{"formula": "Si/Ti-terminated TiSi(210) with one Ti atom 3.1 Å below the surface replaced by Al", "case": "axes b < c < a", "xc": "rev-vdW-DF2", "remark": "this method missed its lab check on pure metals", "reaction energy ΔE for host + Al(s) → Al-substituted host + Ti(s) [eV]": 2.48, "seg. energy (ref. like site at depth 5.1 Å, negative favors this site) [eV]": -0.22}
{"formula": "F-substituted Pd(111) (one host atom replaced in the top layer)", "case": "relaxed F position: off-site", "xc": "RPBE on rescaled rev-vdW-DF2 geometries", "remark": "the same calculation in rev-vdW-DF2 missed its lab check on pure metals", "F-for-Pd substitutional energy with μ(F) = E(HF, gas) − ½E(H2, gas) and μ(Pd) = E(solid Pd) per atom [eV]": 1.26, "seg. energy (ref. like site at depth 4.5 Å, negative favors this site) [eV]": -1.61}
{"formula": "NiSi(010) slab with one N atom substituted at the Ni site 1.6 Å below its Ni/Si-terminated surface", "case": "nitrogen atom shifts off its nominal site on relaxing, crystal axes b < a < c", "xc": "rev-vdW-DF2", "remark": "this method missed its lab check on pure metals", "reaction energy for substituting N for Ni, consuming NH3(g) and releasing 3/2 H2(g) and ferromagnetic Ni(s) [eV]": 1.05, "seg. energy (ref. like site at depth 5.0 Å, negative favors this site) [eV]": -1.65}
{"formula": "Zn-substituted NiSi2(111) (Si-terminated, one Si → Zn, site depth 3.0 Å)", "xc": "r2SCAN+rVV10 on rescaled rev-vdW-DF2 geometries", "remark": "the same calculation in rev-vdW-DF2 missed its lab check on pure metals", "reaction energy ΔE for host + Zn(s) → Zn-substituted host + Si(s) [eV]": -0.37, "seg. energy (ref. like site at depth 4.6 Å, negative favors this site) [eV]": 0.03}
{"formula": "O in place of one Si atom in the top plane of the Si-terminated C54-TiSi2(111) surface", "case": "axes a < b < c, O relaxes off the site", "xc": "RPBE on rescaled rev-vdW-DF2 geometries", "remark": "the same calculation in rev-vdW-DF2 missed its lab check on pure metals; the clean surface is partly reconstructed", "E_f(O_Si) referenced to H2O(g) − H2(g) and solid Si [eV]": -0.56, "seg. energy (ref. like site at depth 4.4 Å, negative favors this site) [eV]": -2.60}
{"formula": "Al in place of one Si atom in the top plane of the Mo/Si-terminated tetragonal MoSi2(110) surface", "xc": "r2SCAN+rVV10 on rescaled rev-vdW-DF2 geometries", "remark": "the same calculation in rev-vdW-DF2 missed its lab check on pure metals", "reaction energy ΔE for host + Al(s) → Al-substituted host + Si(s) [eV]": -0.28, "seg. energy (ref. like site at depth 4.5 Å, negative favors this site) [eV]": -0.43}
{"formula": "single tungsten atom substituted into the rhodium lattice 2.2 Å beneath the (111) face", "xc": "RPBE on rescaled rev-vdW-DF2 geometries", "remark": "the same calculation in rev-vdW-DF2 missed its lab check on pure metals", "reaction energy ΔE for host + W(s) → W-substituted host + Rh(s) [eV]": -1.56, "seg. energy (ref. like site at depth 4.3 Å, negative favors this site) [eV]": -0.49}
{"formula": "CoAl(110) slab with one W atom substituted at the Al site 4.1 Å below its Al/Co-terminated surface", "xc": "r2SCAN+rVV10 on rescaled rev-vdW-DF2 geometries", "remark": "the same calculation in rev-vdW-DF2 missed its lab check on pure metals; the slab may have a lower magnetic state", "reaction energy ΔE for host + W(s) → W-substituted host + Al(s) [eV]": 1.86}
{"formula": "S-substituted IrSi(011) (Si-terminated, one Si → S, site depth 1.5 Å)", "case": "sulfur atom shifts off its nominal site on relaxing, crystal axes b < a < c", "xc": "RPBE on rescaled rev-vdW-DF2 geometries", "remark": "the same calculation in rev-vdW-DF2 missed its lab check on pure metals", "E_f(S_Si) referenced to H2S(g) − H2(g) and solid Si [eV]": 1.66}
{"formula": "W in place of one Sc atom in the top plane of the Sc-terminated ScSi(010) surface", "case": "axes c < a < b", "xc": "rev-vdW-DF2", "remark": "this method missed its lab check on pure metals", "reaction energy ΔE for host + W(s) → W-substituted host + Sc(s) [eV]": 2.54}
{"formula": "one boron atom incorporated on the cobalt sublattice of CoSi2 at 3.8 Å below the silicon-terminated (111) face", "xc": "BEEF-vdW on rescaled rev-vdW-DF2 geometries", "remark": "the same calculation in rev-vdW-DF2 missed its lab check on pure metals; the thin clean slab is slightly more stable with its upper planes slid", "reaction energy for substituting B for Co, consuming BH3(g) and releasing 3/2 H2(g) and ferromagnetic Co(s) [eV]": 0.72}
{"formula": "substitutional Cu at the Si site 4.2 Å below the Ru/Si-terminated CsCl-type RuSi(110) surface", "xc": "r2SCAN+rVV10 on rescaled rev-vdW-DF2 geometries", "remark": "the same calculation in rev-vdW-DF2 missed its lab check on pure metals", "reaction energy ΔE for host + Cu(s) → Cu-substituted host + Si(s) [eV]": 1.43}
{"formula": "In in place of one Co atom in the top plane of the ferromagnetic Co(0001) surface", "case": "relaxed In position: off-site", "xc": "r2SCAN+rVV10 on rescaled rev-vdW-DF2 geometries", "remark": "the same calculation in rev-vdW-DF2 missed its lab check on pure metals", "reaction energy for substituting In for Co, consuming InH3(g) and releasing 3/2 H2(g) and ferromagnetic Co(s) [eV]": -2.87, "seg. energy (ref. like site at depth 4.0 Å, negative favors this site) [eV]": -2.11}
{"formula": "Cu in place of one Ir atom 4.6 Å below the stepped Ir(211) surface", "xc": "rev-vdW-DF2", "remark": "this method missed its lab check on pure metals", "reaction energy ΔE for host + Cu(s) → Cu-substituted host + Ir(s) [eV]": 0.59}
{"formula": "single Pt-for-Cu substitution 1.0 Å under the terminating Al plane of θ-CuAl2(001)", "xc": "RPBE on rescaled rev-vdW-DF2 geometries", "remark": "the same calculation in rev-vdW-DF2 missed its lab check on pure metals", "reaction energy ΔE for host + Pt(s) → Pt-substituted host + Cu(s) [eV]": -2.08, "seg. energy (ref. like site at depth 3.5 Å, negative favors this site) [eV]": -0.22}
{"formula": "Ni in place of one Ru atom 4.2 Å below the Ru(0001) surface", "xc": "rev-vdW-DF2", "remark": "this method missed its lab check on pure metals", "E_f(Ni_Ru) referenced to solid Ru and FM bulk Ni [eV]": 0.33}